{"compound": "SiH3F(ads) → SiH3(ads) + F(ads) on the Ir(100) surface", "method": "rev-vdW-DF2", "remark": "this method missed its lab check; it probably has a faster way to split; only an estimate, as no saddle converged; a reactant or product has no intact minimum", "TS energy vs. gas-phase reactant [eV]": -0.14}
{"compound": "reaction Ru(PhEt)(chd)* → Ru(cyclo[C(CH2CH2)CHCHCHCHCH])(chd)* + H* on Ru(10-15) precovered with 5.9 O per nm²", "system": "1.69 nm² cell, PhEt: ethylbenzene, chd: 1,3-cyclohexadiene", "method": "r²SCAN+rVV10//rev-vdW-DF2", "remark": "the same calculation in rev-vdW-DF2 missed its lab check on clean surfaces' barriers; the layer rearranges into a higher form than its reference, and a lower one may exist; the search may have missed a lower arrangement of the layer", "TS energy vs. gas-phase reactant [eV]": -3.16}
{"compound": "*CH3CH(CH3)OH → *CH3CH(CH3)O + *H on Mo(110) predosed with bromine to 5.3 atoms nm⁻²", "system": "surface cell area 1.12 nm²", "method": "RPBE//rev-vdW-DF2", "remark": "any barrier to entering the layer is left out", "TS energy vs. gas-phase reactant [eV]": 0.81}
{"compound": "reaction RhCp(CO)2* → RhCp(CO)* + CO* on Rh(100)", "method": "r²SCAN+rVV10//rev-vdW-DF2", "remark": "the same calculation in rev-vdW-DF2 missed its lab check", "TS energy vs. gas-phase reactant [eV]": -4.61}
{"compound": "reaction CuI* → Cu* + I* on Al-terminated θ-CuAl2(001) precovered with 15.7 Al per nm²", "system": "surface cell area 1.46 nm²", "method": "rev-vdW-DF2", "remark": "this method missed its lab check on clean surfaces' barriers; the surface itself rearranges", "TS energy vs. gas-phase reactant [eV]": -3.41, "change in transition-state energy from the clean surface, with both energies relative to the gas [eV]": -0.53}
{"compound": "reaction Ni(CH2CHCH2)(Cp)* → Ni(CH2CHCH2)* + (Cp)* on Ni/Si-terminated NiSi(111) precovered with 2.6 H per nm²", "system": "surface cell area 1.16 nm²", "method": "rev-vdW-DF2", "remark": "this method missed its lab check on clean surfaces' barriers; the barrier may be too high, as the path starts above the reactants' lowest state; the layer rearranges into a higher form than its reference, and a lower one may exist; DFT didn't follow the whole path", "TS energy vs. gas-phase reactant [eV]": -0.65}
{"compound": "reaction Ni(CH2CHCH2)(Cp)* → Ni(CH2CHCH)(Cp)* + H* on Ni-terminated δ-Ni2Si(100) (axes b < a < c) precovered with 2.9 N(CH3)2 per nm²", "system": "surface cell area 1.05 nm²", "method": "r²SCAN+rVV10//rev-vdW-DF2", "remark": "the same calculation in rev-vdW-DF2 missed its lab check on clean surfaces' barriers; the surface itself rearranges; the layer rearranges into a higher form than its reference, and a lower one may exist", "TS energy vs. gas-phase reactant [eV]": -0.87}
{"compound": "the reaction SiCl4* → SiCl3* + Cl* on Si-terminated TaSi2(10-12) precovered with 17.7 Ta per nm²", "system": "1.53 nm² cell", "method": "optB88-vdW//rev-vdW-DF2", "remark": "the same calculation in rev-vdW-DF2 missed its lab check on clean surfaces' barriers; the layer has a lower arrangement that the search missed; the surface itself rearranges; the path may rise further; only an estimate, as no saddle converged; further bonds break past the saddle", "TS energy vs. gas-phase reactant [eV]": -0.83}
{"compound": "the reaction AlH3(N(CH3)3)* → AlH2(N(CH3)3)* + H* on Al-terminated γ-TiAl(110) precovered with 8.8 CH3 per nm²", "system": "1.37 nm² cell", "method": "optB88-vdW//rev-vdW-DF2", "remark": "the same calculation in rev-vdW-DF2 missed its lab check on clean surfaces' barriers; the surface itself rearranges; counts from the reactant's rearranged layer; the search may have missed a lower arrangement of the layer; may include a further rebuilding of the surface; the layer is metastable", "TS energy vs. gas-phase reactant [eV]": -0.69, "change in transition-state energy from the clean surface, with both energies relative to the gas [eV]": 0.85}
{"compound": "reaction Al(C2H5)3* → Al(C2H5)2* + C2H5* on Al/Ni-terminated NiAl(110) precovered with 2.4 dmap per nm²", "system": "1.64 nm² cell, dmap: 1-dimethylamino-2-propoxide", "method": "RPBE//rev-vdW-DF2", "remark": "the layer has a lower arrangement that the search missed; the saddle has no imaginary mode on a rigid slab; any barrier to entering the layer is left out", "TS energy vs. gas-phase reactant [eV]": 1.81}
{"compound": "the reaction Ru(chd)(CO)3* → Ru(chd)(CO)2* + CO* on Al-terminated RuAl(100) precovered with 1.9 CH3CH(CH2)CH3 per nm²", "system": "1.61 nm² cell, chd: 1,3-cyclohexadiene", "method": "RPBE//rev-vdW-DF2", "remark": "any barrier to entering the layer is left out; DFT didn't follow the whole path", "TS energy vs. gas-phase reactant [eV]": 1.19}